Simulation summary

1. L12 ZrRh₃, (111) plane strained biaxially by +1.2%: DFT-PBEsol (remark: without LO-TO splitting) highest phonon wavenumber at q = 0 (without LO–TO splitting) 210 1/cm
2. CuZn3Te4 in P-43m, +2% biaxial strain in the (110) plane: MACE-MPA-0 (machine-learned potential) (remark: without LO-TO splitting) highest phonon wavenumber at q = 0 (without LO–TO splitting) 159 1/cm
3. ScAl3Si2O10 in Pnn2: DFT-r2SCAN (remark: without LO-TO splitting) highest phonon wavenumber at q = 0 (without LO–TO splitting) 1060 1/cm
4. AlZrZn₂ in No. 38: DFT-PBEsol (remark: without LO-TO splitting) highest phonon wavenumber at q = 0 (without LO–TO splitting) 256 1/cm